{"compound": "Mg3 N1 P1", "space_group": "#167", "method": "diffusion Monte Carlo on cohesion (with LDA's fixed nodes)", "atomisation energy per atom calculated with diffusion QMC [eV atom⁻¹]": 3.44}